DFT results

HfZnN<sub>2</sub> (space group P3m1), (11-20) face, film 4.8 angstroms in thickness by GGA-PBEsol → computed smallest direct gap 1.978 eV
plumboselite (Pb<sub>3</sub>SeO<sub>5</sub>), isolated sheet, 2-layer slab by HSE → computed smallest direct gap 3.863 eV
ordered Cd<sub>0.5</sub>Zn<sub>0.5</sub>GeO<sub>3</sub> (space group C2/c) by BEEF-vdW → computed smallest direct gap 2.517 eV
ordered HgS<sub>0.5</sub>Te<sub>0.5</sub> (space group I-42d), (110) face, film 6.6 angstroms in thickness by HSE → computed smallest direct gap 1.521 eV
ordered Sc<sub>0.5</sub>Ga<sub>0.25</sub>Al<sub>0.25</sub>N (space group C2/m) by r2SCAN+SOC → computed smallest direct gap 2.068 eV
LiCl, (110) film, about 12 Å thick, with Cu for the outermost Li by r²SCAN → computed smallest direct gap 3.328 eV
PtSe<sub>2</sub>Br<sub>2</sub> (space group C2/m), isolated sheet, 1 ML by GW (G₀W₀@r2SCAN) → computed smallest direct gap 2.216 eV
TlF (thallium fluoride), film, in (010) orientation,, roughly 9 Å in thickness, outermost Tl sites occupied by K by HSE → computed smallest direct gap 4.623 eV